DFT results

formula; symmetry; system; theory; remark; result
As2Bi4S3; P-3m1; neutral As-on-Bi antisite (AsBi) (3-fold site), 36-atom cell, from the pure elements; optB88-vdW; -; formation energy 0.57 eV
BiIn3Te4; I4/mmm; neutral Bi-on-In antisite (BiIn) (site 2 of 2), 32-atom cell; vdW-DF2; -; density of states within about 0.4 eV of the Fermi level 0.456 states/eV per atom
Al3GaIn2P6; P3m1; neutral P monovacancy (VP) (site 1 of 6), 36-atom cell; revTPSS; doubtful; "net spin moment of the cell 0.250 μB; largest spin moment on one atom 0.028 μB"
Ca2GeNb2Sn; Cmcm; -; SCAN; -; density of states within about 0.4 eV of the Fermi level 0.587 states/eV per atom